Computed values

| crystal | case | functional | remark | result |
|---|---|---|---|---|
| amorphous SiO₂ with a surface OH density of 4.1 nm⁻² | band of the Si-O stretch of O bonded to Hf and Si (one mode per cell) at the reacting site before the step O-H* + (O)2Hf(NEtMe)2* → (O)3Hf(NEtMe)* + HNEtMe (earlier: Hf(NEtMe)4 binds at O-H and loses NEtMe as HNEtMe, then the grafted group loses NEtMe as HNEtMe to another O-H), 1.5 nm² cell | r2SCAN+rVV10 | such values missed their lab check in r2SCAN+rVV10; one small patch, and a learned potential made the glass | wave number (harmonic) 963 cm⁻¹; harmonic wavenumber after deuteration (H → D) 969 cm⁻¹ |
| additional F atom in a-Ta₇₅Si₂₅ | in one cell, at the most stable site, with nearby atoms Ta 2.06, Ta 2.18, Ta 2.21, Ta 2.25 Å away | r2SCAN | a most stable site has a host atom moved to another place, and a lower one may have been missed; a learned potential made the glass | QTAIM charge on F -0.83 e; partial atomic volume Ω_F (rough estimate) 9.9 Å3; max. displacement u_max of the host atoms (reached by Si) 4.60 Å |